Calculated properties

| formula | symmetry | case | theory | remark | Marcus activation energy for electron capture by the defect in charge state +3 [eV] | Marcus barrier for hole capture in charge state +2 [eV] |
|---|---|---|---|---|---|---|
| IGZO | P2/m | N–Si defect pair (N$_{O}$–Si$_{Ga}$), cation-ordered cell, O site with 2 Ga + 2 Zn neighbours and average bond length 2.03 Å, M = 1 μB at charge +3, M = 0 μB at charge +2 | HSE | the pair isn't bound at some charges; from an extrapolated curve; such barriers missed their lab check, and real ones can be far lower | 0.08 | 0.14 |